Simulation summary

| Crystal | Space group | Case | Functional | Remark | Result | experiment |
|---|---|---|---|---|---|---|
| Nb5SiAs2 | C2/c | point defect Nb_As^0, 32-atom host supercell | rev-vdW-DF2 | - | electronic DOS in a window of about ±0.4 eV centered on the Fermi energy 0.586 states/eV per atom | - |
| SnAu4Ag4 | Imm2 | - | HSE06 | - | electronic DOS in a window of about ±0.4 eV centered on the Fermi energy 0.232 states/eV per atom; energy of mixing ΔE_mix (reference states: Au8Sn and Ag8Sn, both in space group I4/mmm) -45.23 meV atom⁻¹ | - |
| Ba8RhPt3 | R-3m | neutral Ba vacancy (next to 2 Pt and 1 Rh), 24-atom cell, from the pure elements | HSE06 | doubtful: it includes the strain energy of another functional's geometry | E_f 2.55 eV | - |
| CaLa4Te5 | I4/mmm | - | HSE03 | - | electronic DOS in a window of about ±0.4 eV centered on the Fermi energy 0.476 states/eV per atom | - |
| SnNb8 | I4/mmm | - | MACE-MPA-0 (machine-learned potential) | - | arithmetic mean of the Voigt and Reuss shear moduli 35.53 GPa; polycrystalline Young's modulus (Hill) 99.56 GPa; single-crystal elastic constant C11 215.8 GPa; single-crystal elastic constant C12 147.3 GPa; single-crystal elastic constant C13 128.9 GPa; single-crystal elastic constant C33 269.3 GPa | - |
| Ti5Co | P63/mmc | - | PBEsol | - | electronic DOS in a window of about ±0.4 eV centered on the Fermi energy 1.207 states/eV per atom | - |
| CaTaAs2 | R-3m | P substituting for As, 1 in 14 | PBEsol | - | substitution energy -0.44 eV | - |
| C40 tantalum disilicide | P6422 | - | r²SCAN | - | cell length a 4.773 Å; lattice parameter c 6.569 Å | a = 4.773, c = 6.552 Å (CrSi2 type) |
| GaHf3N | Cmcm | point defect Vac_Hf^0 (15-fold site), 30-atom cell, μi = μi(pure element) | PET-OMAD-S (machine-learned potential) | - | E_f 3.02 eV | - |
| (10-10) Pd2ScMg2 surface | P-3m1 | 11.7 Å thick layer | HISS | doubtful: it includes the strain energy of another functional's geometry | surface energy γ 1.21 J m⁻² | - |
| PtCo2FeN | P4/mmm | - | optPBE-vdW | - | electronic DOS in a window of about ±0.4 eV centered on the Fermi energy 0.971 states/eV per atom; spin polarization near EF -54.86 %; largest local magnetic moment (spin contribution) 2.664 μB | - |
| (1 0 0) NiYGe2 surface | Cmcm | 4.0 Å thick layer | MACE-MPA-0 (machine-learned potential) | - | surface energy γ 1.13 J m⁻² | - |
| ReSTe | P-1 | sheet, 2 layers | HSEsol | - | calculated smallest direct gap 1.580 eV | - |
| VPd | Pnma | (100) surface, 13.8 Å film | MEAM (force field) | - | surface energy γ 2.22 J m⁻² | - |
| Ag4Mg2Ba | I4/mmm | point defect H_i^0, 28-atom host supercell | PBEsol | - | electronic DOS in a window of about ±0.4 eV centered on the Fermi energy 0.375 states/eV per atom | - |
| β-silyl rubidium | - | point defect Vac_H^0 (site 2 of 2), 30-atom cell, μi = μi(pure element) | HSE06 | doubtful: it includes the strain energy of another functional's geometry | E_f 1.12 eV | - |